Computed values

[r2SCAN on r2SCAN+rVV10 geometries] clean (010)-oriented NiSi surface (Pnma convention, b shorter than a and c), surface Ni atom (bonded to 5 Si, and to Ga of the adsorbate; 0.1 Å above the adsorbate-free surface's top heavy atom) beside reacted GaMe3 (split into CH3Ga (on Ni and Si) and 2 × CH3 (on Si)), adsorbed at an areal density of 0.89/nm² (remark: the thin slab distorts; the surface is metastable, as it has a lower form; other products may be lower): ground-state Bader charge of Ni = -0.48 e, Bader charge on Ni in the core-hole state, including the charge of the hole = -0.08 e
[r2SCAN on r2SCAN+rVV10 geometries] clean NiAl(110) slab, surface Ni atom (bonded to 6 Al and 4 Ni, and to C of the adsorbate; 0.1 Å below the adsorbate-free surface's top heavy atom; one of 2 alike) beside reacted GaMe3 (split into C2H6Ga (on Ni) and CH3 (on Al and Ni)), adsorbed at an areal density of 1.08/nm² (remark: other products may be lower): ground-state Bader charge of Ni = -1.30 e, Bader charge on Ni in the core-hole state, including the charge of the hole = -0.53 e